DFT results

compound & symmetry & system & theory & remark & result & observed \\
\hline
w-aluminum nitride & - & shear strain of +1.12% between the [0001] and [11-20] directions & HSE06 hybrid DFT & - & calculated bandgap 5.61 eV & unstrained AlN (adamantine, P63mc): band gap 6.2 eV (300 K) \\
PbGa2MgN4 & Pmm2, No. 25 & - & mBJ & doubtful & orientationally averaged effective hole mass (harmonic average) 1.458 m_e & - \\
Mo2IrNi & Pmmm & - & DFT (PBEsol) & - & volume per atom 13.7 A^3/atom & - \\
Ga2B3P5 & Imm2, No. 44 & - & HSE06 hybrid DFT & - & calculated bandgap 0.88 eV & - \\
Mg3CaC8 & Immm, No. 71 & - & PET-OMAD-S (machine-learned potential) & - & enthalpy of formation 0.42 eV atom⁻¹ & - \\
IrBaNaH6 & F-43m, No. 216 & - & HSE06 hybrid DFT & - & calculated bandgap 4.47 eV & - \\
Mo3Nb5 & P4/mmm, No. 123 & ε_biax = -1% in the (100) plane & r2SCAN meta-GGA & without LO-TO splitting & highest Γ-point phonon frequency 255 cm^-1 & - \\
Ge2SiN4 & Imma, No. 74 & ε_biax = -0.75% in the (001) plane & PET-OMAD-S (machine-learned potential) & - & volume per atom 9.3 A^3/atom & - \\